We ran AM05 on CrFe2ZnN (P4/mmm) and found that its V/N is 10.3 Å^3/atom.
When cubic Laves phase Al₂U (+1% [001] uniaxial strain) is calculated with DFT-r2SCAN, the mean density of states in a window of roughly ±0.2 eV centred on E_F is 1.400 states/eV per atom, the DOS spin polarization near E_F is 59.55 % and the largest local magnetic moment (spin contribution) is 2.536 μB.